Simulation summary

Crystal & Functional & Remark & ΔG$_{ads}$ (harmonic approximation, 200 °C, 10 Pa) [eV] & ΔG$_{ads}$ (harmonic approximation, 300 °C, 10 Pa) [eV] & ΔG$_{ads}$ (harmonic approximation, 400 °C, 10 Pa) [eV] \\
\hline
AlI on Al-terminated θ-CuAl$_2$(001) & RPBE//rev-vdW-DF2 & the same calculation in rev-vdW-DF2 missed its lab check on binding energies & -0.30 & -0.05 & 0.19 \\
BHI2 adsorbed on Mo(321) & rev-vdW-DF2 & this method missed its lab check on binding energies; some starts fell apart, so it may be short-lived & -0.10 & 0.15 & 0.41 \\
cyclo[CH(SiH3)CHCHCHCH] adsorbed on Sc/Si-terminated ScSi(010) (axes c < a < b) & optB88-vdW//rev-vdW-DF2 & the same calculation in rev-vdW-DF2 missed its lab check on binding energies; the program warned about an electronic state & -0.91 & -0.62 & -0.33 \\
SiH2Cl2 adsorbed on Ni/Si-terminated NiSi(111) & r2SCAN+rVV10//rev-vdW-DF2 & the same calculation in rev-vdW-DF2 missed its lab check on binding energies & 0.74 & 0.96 & 1.19 \\
CH$_3$OH* on Ir(111) & rev-vdW-DF2 & this method missed its lab check on binding energies & 0.51 & 0.75 & 0.98 \\
H$_2$* on mixed Ru/Si-terminated RuSi(110) (CsCl structure) & r2SCAN+rVV10//rev-vdW-DF2 & the same calculation in rev-vdW-DF2 missed its lab check on binding energies & 0.50 & 0.70 & 0.90 \\
adsorbed SiCl$_4$ on the Si termination of C49-TiSi$_2$(021) (indexed with a < c < b) & rev-vdW-DF2 & this method missed its lab check on binding energies & 0.82 & 1.05 & 1.28 \\
AlH$_2$(CH$_3$)* on Al/Ir-terminated IrAl(110) & optB88-vdW//rev-vdW-DF2 & the same calculation in rev-vdW-DF2 missed its lab check on binding energies; a bond is so stretched that an adsorbate may be little more than its pieces & -2.33 & -2.08 & -1.83 \\
SiH3N(C(CH3)(NCH3))(CH3) adsorbed on Co/Si-terminated CoSi(100) & RPBE//rev-vdW-DF2 & the same calculation in rev-vdW-DF2 missed its lab check on binding energies; some starts fell apart, so it may be short-lived & 0.59 & 0.92 & 1.25 \\
N2 adsorbed on Si-terminated NiSi2(111) & optB88-vdW//rev-vdW-DF2 & the same calculation in rev-vdW-DF2 missed its lab check on binding energies & 0.74 & 0.91 & 1.08 \\
Rh(C2H4)2Cp adsorbed on Rh(211) & r2SCAN+rVV10//rev-vdW-DF2 & the same calculation in rev-vdW-DF2 missed its lab check on binding energies; some starts fell apart, so it may be short-lived; the slab's lower magnetic state isn't used & -2.09 & -1.78 & -1.48 \\
chlorine adatom on the silicon-terminated Mo$_5$Si$_3$(110) surface & r2SCAN+rVV10//rev-vdW-DF2 & the same calculation in rev-vdW-DF2 missed its lab check on binding energies & -2.93 & -2.72 & -2.52 \\
SiClI3 adsorbed on Ni-terminated δ-Ni2Si(100) (axes b < a < c) & rev-vdW-DF2 & this method missed its lab check on binding energies; some starts fell apart, so it may be short-lived & -0.52 & -0.25 & 0.02 \\
AlH$_2$Cl adsorbed on the Al-terminated RuAl(100) surface & r2SCAN+rVV10//rev-vdW-DF2 & the same calculation in rev-vdW-DF2 missed its lab check on binding energies & -1.36 & -1.09 & -0.83 \\
Al(CH$_3$)I$_2$* on Al/Sc-terminated Al$_3$Sc(111) & RPBE//rev-vdW-DF2 & the same calculation in rev-vdW-DF2 missed its lab check on binding energies & 0.23 & 0.50 & 0.76 \\
adsorbed cyclo[CH(CH$_3$)CH$_2$CH$_2$CH$_2$CH$_2$] on the Si-terminated PtSi(011) surface (axes b < a < c) & r2SCAN+rVV10//rev-vdW-DF2 & the same calculation in rev-vdW-DF2 missed its lab check on binding energies & 0.65 & 0.90 & 1.14 \\